Calculated properties

amorphous SiO$_{2}$ with 4.1 OH groups/nm², surface O atom (bonded to Si, and to Si of the adsorbate; 0.3 Å below the adsorbate-free surface's top heavy atom; one of 2 alike) beside the adsorbed product of the step O-H* + O-SiH(NMe2)2* → (O)2SiH(NMe2)* + HNMe2 (earlier: SiH(NMe2)3 binds at O-H and loses NMe2 as HNMe2), coverage 0.69 per nm²; r²SCAN on r²SCAN+rVV10 geometries (remark: one small patch, and a learned potential made the glass; the surface is metastable, as it has a lower form; the product may have lower forms); initial-state Bader charge of O (no core hole): -1.62 e; Bader charge of O with the core hole (hole charge included): -0.90 e; full span of initial-state O 1s XPS shifts within the set of like atoms (highest − lowest): 0.10 eV
amorphous Al2O3 with 7.2 F per nm², surface O atom (bonded to 2 Al, and to Hf of the adsorbate; 2.1 Å below the adsorbate-free surface's top heavy atom) beside intact adsorbed HfCl4, coverage 0.90 per nm²; r²SCAN on r²SCAN+rVV10 geometries (remark: one small patch, and a learned potential made the glass; the surface is metastable, as it has a lower form; at best metastable, as a reacted form is lower); initial-state Bader charge of O (no core hole): -1.61 e; Bader charge of O with the core hole (hole charge included): -0.92 e